Q: What does DFT (r2SCAN) give for Ga4PAs3 [Cm]?
A: The cell length a is 26.01 Å, the b-axis length is 3.968 Å and the lattice parameter c is 6.874 Å.

Q: What does DFT (r2SCAN) give for a neutral C-on-Si antisite (site 11 of 11) in Ge4Si11C [Cm] (32-atom cell)?
A: The DOS within ~0.4 eV of EF is 0.045 states/eV per atom.